First-principles data

Within r²SCAN+D3(BJ), CuCNSe in P63mc (on the lattice of CuCNS) is found to have a lowest optical phonon at the zone centre (negative if imaginary) of -33.60 cm⁻¹, a mean electronic relative permittivity of 5.133, a long-wavelength refractive index (mean over directions) of 2.266 and a birefringence (extraordinary less ordinary index) of 0.536.

Within hybrid DFT (HSE06), AgCu₂Ru₃ in P4/mmm is found to have a lowest optical phonon at the zone centre (negative if imaginary) of 69.99 cm⁻¹.

C₂LaLu in R-3m was studied in WC (remark: doubtful), where its mean Fermi velocity equals 2.851 10⁵ m/s.

Within OFR2, FrH₂Pt in Cmcm is found to have a formation energy of -0.3 eV/atom.